| Formula | System | Method | Remark | Free energy rise between the two structures that determine the ωB97M-V barrier (25 °C) [kJ/mol] |
|---|---|---|---|---|
| the aqueous cleavage of the Si-N bond of Si(NH2)3-N(SiH3)2 (a cluster model of silicon nitride) by OH⁻ with N(CH3)4⁺ | 3 further explicit waters, etchant at 1 mol/L, its parts already together, associative path | B3LYP-D4/C-PCM | this method missed its lab check; ωB97M-V's Si-N barriers are far below those from measured etch rates | 64.6 |
| the aqueous oxidation of the Ge-Ge bond of GeH2(GeH3)-GeH3 (a cluster model of germanium) by HO2⁻ | 4 further explicit waters, etchant at 1 mol/L, one-step oxidation | B3LYP-D4/C-PCM | this method missed its lab check; ωB97M-V's barriers for Ge and SiGe are far above those from measured etch rates | 116.5 |
| Si–N bond cleavage by H3PO4 together with H3O⁺ in the silicon nitride cluster model Si(NH2)3-NH2 in aqueous solution | 3 further explicit waters, etchant at 1 mol/L, its parts already together, associative path | B3LYP-D4/C-PCM | this method missed its lab check; ωB97M-V's Si-N barriers are far below those from measured etch rates | 54.7 |
| silicon–oxygen bond rupture by the combined action of HF and HCl in water for the Si(CH3)2(OH)–OSiH3 cluster representing a low-k organosilicate | 3 further explicit waters, etchant at 1 mol/L, its parts already together, associative path | B3LYP-D4/C-PCM | this method missed its lab check | 69.7 |
| the aqueous cleavage of the Si-N bond of Si(NH2)2(OH)-NHSiH3 (a cluster model of silicon nitride) by acid hydrolysis with H3O⁺ | 6 further explicit waters, etchant at 1 mol/L, associative path | B3LYP-D4/C-PCM | this method missed its lab check; probably overstates the barrier, as another protonated group would leave first; ωB97M-V's Si-N barriers are far below those from measured etch rates | 54.9 |
| the aqueous cleavage of the Sc-O bond of Sc(OH)F(H2O)-OSc(OH)2(H2O) (a cluster model of Sc2O3) by F⁻ | 3 further explicit waters, etchant at 1 mol/L, a path on which the metal first binds the new group | B3LYP-D4/C-PCM | this method missed its lab check; the metal has fewer neighbors than in many solids, so may react far more easily than its film; the metal may hold too few waters; ωB97M-V's barriers on metals are below measured ones; forms with a further bridge, which can be much lower, were left out | 44.9 |
| Si–Ge scission in SiGe by F⁻(aq) with NH4⁺(aq) (cluster model: Si(GeH3)3-GeH3) | 3 further explicit waters, etchant at 1 mol/L, its parts already together, associative path | B3LYP-D4/C-PCM | this method missed its lab check; ωB97M-V's barriers for Ge and SiGe are far above those from measured etch rates | 135.5 |
| Si-Cl cleavage reaction between the HF2⁻ anion and halogen-etched silicon in aqueous media (cluster model: Si(SiH3)3-Cl) | 6 further explicit waters, etchant at 1 mol/L, associative path | B3LYP-D4/C-PCM | this method missed its lab check; rough, as its top isn't a saddle | 45.3 |